Simulation summary

1. chlorine-terminated Si₀.₅Ge₀.₅ (100) in the 2×1 reconstruction with singly capped dimer atoms, recoil ejection of GeCl from the surface, kick along the outward normal to the group GeCl as a whole, which has 3 Ge-Si bonds to the surface and whose Ge lies 2.09 Å below the highest atom, 1.22 nm² cell at 0 K, one trajectory after a recoil of 7.903 eV: r2SCAN molecular dynamics max. GeCl restoring force 4.10 eV/Å, increase in GeCl height at maximum force F_max 1.13 angstrom, polar angle of the GeCl flight direction upon escape from the surface 36 deg, in-plane COM kinetic energy of the outgoing GeCl as it escapes the surface 0.18 eV, ro-vibrational KE of GeCl upon detachment from the surface 0.16 eV, slab KE as the GeCl fragment clears the surface 1.16 eV